{"formula": "amorphous InGaZnO4 (a-InGaZnO4)", "case": "Zn atom (bonded to 4 O; 3.94 Å from the defect) at an O vacancy holding two H (charge 0; as two H on metals; the missing O was bonded to 1 In, 1 Ga and 1 Zn; nearest metals Ga at 1.9 Å, Zn at 2.3 Å, In at 2.5 Å, Ga at 2.8 Å and Ga at 3.1 Å)", "xc": "HSE06 on r2SCAN geometries", "remark": "such values missed their lab check; a learned potential made the glass; includes a lasting rearrangement of the glass; the sign means little, as η is near 1", "⁶⁷Zn quadrupolar coupling constant C_Q [MHz]": -16.6}